First-principles data

Crystal  Space group  Case  Functional  Result
InAlAsSb  Pmmn  (100) surface, 22.5 Å film  PBEsol  mean distance to the closest neighbouring atom 2.716 angstrom; separation of the film's two opposite outermost atomic planes 20.88 angstrom; smallest interatomic separation 2.503 angstrom
orthorhombic Mg2LaPd (001)  Cmcm  12.4 Å thick film  r2SCAN  mean distance to the closest neighbouring atom 2.818 angstrom; separation of the film's two opposite outermost atomic planes 11.40 angstrom; smallest interatomic separation 2.707 angstrom
monoclinic NaRuPb2O6 (001)  P21/c  12.1 Å thick film  r2SCAN  mean distance to the closest neighbouring atom 2.018 angstrom; separation of the film's two opposite outermost atomic planes 11.84 angstrom; smallest interatomic separation 1.791 angstrom
orthorhombic NaO3 (010)  Imm2  16.2 Å thick film  r2SCAN  mean distance to the closest neighbouring atom 1.587 angstrom; separation of the film's two opposite outermost atomic planes 15.75 angstrom; smallest interatomic separation 1.311 angstrom
Y2HfGa2  P4/mbm  (100) surface, 7.3 Å film  r2SCAN  mean distance to the closest neighbouring atom 2.761 angstrom; separation of the film's two opposite outermost atomic planes 5.896 angstrom; smallest interatomic separation 2.575 angstrom
tetragonal Ti2VC3 (100)  I4/mmm  9.0 Å thick film  r2SCAN  mean distance to the closest neighbouring atom 2.050 angstrom; separation of the film's two opposite outermost atomic planes 7.569 angstrom; smallest interatomic separation 1.954 angstrom
orthorhombic Sc5PS4 (001)  Immm  9.1 Å thick film  r2SCAN  mean distance to the closest neighbouring atom 2.551 angstrom; separation of the film's two opposite outermost atomic planes 7.494 angstrom; smallest interatomic separation 2.449 angstrom
tetragonal Nb2PdSi2 (100)  P4/mbm  12.8 Å thick film  r2SCAN  mean distance to the closest neighbouring atom 2.472 angstrom; separation of the film's two opposite outermost atomic planes 11.47 angstrom; smallest interatomic separation 2.337 angstrom
CaSnN2  R-3m  (11-20) surface, 13.2 Å film  r2SCAN  mean distance to the closest neighbouring atom 2.242 angstrom; separation of the film's two opposite outermost atomic planes 11.90 angstrom; smallest interatomic separation 2.121 angstrom
orthorhombic Ta4Ga2N (100)  Pbam  3.6 Å thick film  r2SCAN  mean distance to the closest neighbouring atom 2.196 angstrom; separation of the film's two opposite outermost atomic planes 2.382 angstrom; smallest interatomic separation 2.054 angstrom
ordered Mg0.5Hg0.5I  -  (11-20)-oriented film, thickness t ≈ 8 Å (ordered-cell indices), Cl substitution at the outermost I sites  rVV10  mean distance to the closest neighbouring atom 2.732 angstrom; out-of-plane distance between the outermost atoms 6.842 angstrom; minimum distance d_min from a substitution site to any atom in the rest of the slab 2.391 angstrom
FePd6Au5  Cmmm  (010) surface, 17.9 Å film  PBEsol  mean distance to the closest neighbouring atom 2.718 angstrom; separation of the film's two opposite outermost atomic planes 15.98 angstrom; smallest interatomic separation 2.623 angstrom
cubic Ra2CaWO6 (110)  Fm-3m  9.0 Å thick film  r2SCAN  mean distance to the closest neighbouring atom 2.143 angstrom; separation of the film's two opposite outermost atomic planes 8.552 angstrom; smallest interatomic separation 1.814 angstrom
Au5Ag  Cmmm  (010) surface, 12.4 Å film  r2SCAN  mean distance to the closest neighbouring atom 2.890 angstrom; separation of the film's two opposite outermost atomic planes 10.17 angstrom; smallest interatomic separation 2.883 angstrom
cubic Fr2TlAlF6 (110)  Fm-3m  9.6 Å thick film  HSE06  mean distance to the closest neighbouring atom 2.148 angstrom; separation of the film's two opposite outermost atomic planes 8.758 angstrom; smallest interatomic separation 1.776 angstrom
LiTbSe2  R-3m  (10-10) surface, 4.7 Å film  PBEsol  mean distance to the closest neighbouring atom 2.566 angstrom; separation of the film's two opposite outermost atomic planes 7.691 angstrom; smallest interatomic separation 2.461 angstrom
tetragonal Al2SiTe (110)  I-42d  6.3 Å thick film  HSE06  mean distance to the closest neighbouring atom 2.486 angstrom; separation of the film's two opposite outermost atomic planes 5.096 angstrom; smallest interatomic separation 2.385 angstrom
Fe2Co  P-3m1  (11-20) surface, 7.9 Å film  r2SCAN  mean distance to the closest neighbouring atom 2.412 angstrom; separation of the film's two opposite outermost atomic planes 6.199 angstrom; smallest interatomic separation 2.379 angstrom
tetragonal PbTe3 (100)  P4/nmm  11.2 Å thick film  r2SCAN  mean distance to the closest neighbouring atom 3.003 angstrom; separation of the film's two opposite outermost atomic planes 9.374 angstrom; smallest interatomic separation 2.919 angstrom
tetragonal CoPdSi (100)  P4/nmm  14.0 Å thick film  r2SCAN  mean distance to the closest neighbouring atom 2.293 angstrom; separation of the film's two opposite outermost atomic planes 12.59 angstrom; smallest interatomic separation 2.214 angstrom
Au5Zn4Ge  P4/mmm  (110) surface, 4.5 Å film  PBEsol  mean distance to the closest neighbouring atom 2.660 angstrom; separation of the film's two opposite outermost atomic planes 2.642 angstrom; smallest interatomic separation 2.645 angstrom
triclinic Sc8Hf2Zr (001)  P-1  13.7 Å thick film  r2SCAN  mean distance to the closest neighbouring atom 3.088 angstrom; separation of the film's two opposite outermost atomic planes 12.97 angstrom; smallest interatomic separation 2.970 angstrom
Ag3Al4  R-3m  (0001) surface, 15.2 Å film  r2SCAN  mean distance to the closest neighbouring atom 2.752 angstrom; separation of the film's two opposite outermost atomic planes 13.17 angstrom; smallest interatomic separation 2.727 angstrom
orthorhombic RbMnO4 (001)  Pnma  7.6 Å thick film  HSE06  mean distance to the closest neighbouring atom 1.812 angstrom; separation of the film's two opposite outermost atomic planes 6.894 angstrom; smallest interatomic separation 1.565 angstrom